Computed values

[r²SCAN] Sc-Mg-Au compound ScMg5Au4 (space group No. 166): rigidity modulus = 31 GPa, Young's modulus (Y) = 82 GPa
[r²SCAN] Ca6FeN5 (calcium iron nitride) (space group No. 193): theoretical density = 2.99 g/cc, energy relative to the most stable decomposition products = -12 meV/atom, atomization energy per atom = 4.38 eV atom⁻¹
[r²SCAN] YbCuP (ytterbium copper phosphide) (space group No. 109): bulk elastic modulus = 95 GPa
[r²SCAN] Ag7O8(NO3) (space group Fmm2): ΔE for O2 release = 0.02 eV per molecule, relative mass loss Δm/m_0 for the first O2 release step = 3.4 %